## HfZr2TiO8 (I-4), +2% uniaxial strain along [110]
GW (G0W0 from PBEsol) results
calculated minimum vertical band gap: 5.344 eV

## ScPb2AsO6 (Fm-3m)
DFT (PBEsol) results
calculated minimum vertical band gap: 2.720 eV